Calculated properties

Calculations on Lu replacing In in chalcopyrite copper indium sulfide (space group I-42d) (1 in 8) with GAM (remark: doubtful: it includes the strain energy of another functional's geometry) yield a ΔE_sub of -2.12 eV.